MnTe2Zn (Cm, #8), under biaxial strain of -0.75% in the (010) plane | DFT-PBE | largest single-site spin moment (m_max) 4.020 Bohr magnetons | total energy per atom referenced to zero strain 0.893 meV atom⁻¹ | average in-plane stress (tensile positive) -0.532 GPa